Computed values

Fe4CoNi3 (I4/mmm, no. 139) / r2SCAN+rVV10 / total magnetic moment per cell 60.97 Bohr magnetons / highest spin moment of any atom 2.983 Bohr magnetons
Y2NiF8 (C2/m, no. 12), (110) face, 5.5 Å thin film / SOGGA / highest spin moment of any atom 1.686 Bohr magnetons
ordered ScTiSi0.75Ge0.25 (I4mm, no. 107) / MS-PBEl (remark: doubtful: it includes the strain energy of another functional's geometry) / energy of mixing ΔE_mix (reference states: ScTiSi and ScTiGe, both in space group P4/nmm) 0.104 meV per atom
MnNiSn (P63/mmc, no. 194), (10-10) face, 11.2 Å thin film / DFT (LDA) / computed energy band gap 0.00 eV
MnFe3PtPd, (110) thin film, approximately 8 Å thick, indexed in the ordered unit cell, with Ni on the outermost Mn sites / vdW-DF2 (remark: doubtful) / computed energy band gap 0.00 eV
Hf2ZrTiSe8 (P3m1), neutral F interstitial, 36-atom cell / r2SCAN+D3(BJ) / largest displacement magnitude among host-lattice atoms 0.524 Å
ordered Sr0.5Ca0.5Al2Po4 (P422, no. 89) / DFT-HSE06 / formation enthalpy -0.72 eV per atom
Rb2K2CdP2 (R-3m, no. 166), (11-20) face, 8.7 Å thin film / DFT-HSE06 / surface formation energy 0.27 J/m²
YCoIr4 (Cmmm, no. 65) / MACE-MPA-0 (machine-learned potential) / Debye temperature from elastic constants 295.6 K
WMoSn (I4/mmm, no. 139), neutral Sn vacancy (V_Sn), 30-atom supercell / DFT-r2SCAN / D(E) averaged from about 0.4 eV below to about 0.4 eV above EF 0.471 states/eV per atom
Pd4Cu3In2 (C2/m, no. 12), (001) face, 15.9 Å thin film / DFT-HSE06 / D(E) averaged from about 0.2 eV below to about 0.2 eV above EF 0.246 states/eV per atom
zircon LuVO4, Na at the vanadium position (Na_V), 1/6 substitution / r2SCAN+rVV10 / energy of substitution 13.32 eV
BaCaLa (P4/nmm, no. 129), (100) face, 9.8 Å thin film / DFT-r2SCAN / workfunction 2.55 eV
TiPtAuCu (I-4m2, no. 119), neutral antisite Cu on the Ti sublattice (Cu_Ti), 32-atom supercell / r2SCAN+SOC / D(E) averaged from about 0.4 eV below to about 0.4 eV above EF 0.502 states/eV per atom
InSnSe3 (P-1, no. 2), neutral antisite Se on the In sublattice (Se_In), 30-atom supercell / DFT-r2SCAN / D(E) averaged from about 0.4 eV below to about 0.4 eV above EF 0.215 states/eV per atom
TiNbWAl9 (Cm), Ta substituting for Nb, 1 in 5 / OFR2 (remark: doubtful: it includes the strain energy of another functional's geometry) / energy of substitution 0.43 eV
Ti2FeIr (P4/mmm, no. 123), (110) face, 8.4 Å thin film / DFT-PBEsol / surface formation energy 2.32 J/m²
Pt (Fm-3m), (311) surface, 4.7 Å film / r2SCAN+SOC / D(E) averaged from about 0.2 eV below to about 0.2 eV above EF 1.317 states/eV per atom
VMo4 (C2/m, no. 12), (001) face, 5.3 Å thin film / DFT (LDA) (remark: doubtful: it includes the strain energy of another functional's geometry) / surface formation energy 3.47 J/m²
MgScGa (F-43m, no. 216), (110) face, 9.0 Å thin film / GW (G0W0 from r2SCAN) / computed minimum direct band gap 0.691 eV
TiPd5Si (P4/mmm, no. 123), neutral Pd self-interstitial (Pd_i), 28-atom supercell / DFT-r2SCAN / D(E) averaged from about 0.4 eV below to about 0.4 eV above EF 0.331 states/eV per atom
TaSiC2 (Cm, no. 8), (010) face, 8.1 Å thin film / HSEsol / computed energy band gap 0.00 eV
NiAgSe3 (C2/m, no. 12), (010) face, 5.8 Å thin film / DFT (LDA) (remark: doubtful) / workfunction 5.34 eV
InAl2As3 (Pmn21, no. 31), (100) face, 4.1 Å thin film / rev-vdW-DF2 / computed energy band gap 1.87 eV
YB6 (Pm-3m, no. 221), Al at the B position (Al_B), 1/24 substitution / HISS / D(E) averaged from about 0.4 eV below to about 0.4 eV above EF 0.117 states/eV per atom
HfZr2Rh2NiAl3 (Amm2, no. 38), (010) face, 6.1 Å thin film / vdW-DF3-opt1 (remark: doubtful) / D(E) averaged from about 0.2 eV below to about 0.2 eV above EF 1.009 states/eV per atom
Hf3ZrTi2S4Se8 (P1) / MACE-MPA-0 (machine-learned potential) (remark: doubtful: it includes the strain energy of another functional's geometry) / energy of mixing ΔE_mix (reference states: Hf2TiS2Se4 and Zr2TiS2Se4, both in space group C2/m) -0.679 meV per atom
CrRh2 (P-62m), (10-10) surface, 18.4 Å film / DFT-r2SCAN (remark: doubtful) / D(E) averaged from about 0.2 eV below to about 0.2 eV above EF 1.009 states/eV per atom / DOS spin polarization near EF 47.85 % / highest spin moment of any atom 3.440 Bohr magnetons
Ni3Al (Pmmn, no. 59) / DFT-r2SCAN / lattice parameter a 4.044 Å / cell parameter along the b axis 5.079 Å / length of lattice vector c 4.279 Å / crystallographic density Dx 7.673 g/cm³ / mean nearest-neighbour distance 2.463 Å / minimum interatomic distance 2.458 Å [experiment: Ni3Al (Pm-3m): density 7.5 g/cm³]
CaCdO2 (P4/mmm, no. 123) / mBEEF / D(E) averaged from about 0.4 eV below to about 0.4 eV above EF 0.063 states/eV per atom
Sr2Rh3PdGe4 (P-4m2, no. 115), neutral Rh vacancy (V_Rh) (5-fold site), pure-element reservoirs, 30-atom supercell / DFT-PBEsol / defect formation enthalpy ΔHf 1.41 eV
LiBaOH (P4/nmm, no. 129), Na at the Li position (Na_Li), 1/8 substitution / r2SCANh / computed largest gap near EF 3.294 eV / computed gap between the highest occupied and lowest unoccupied levels 3.294 eV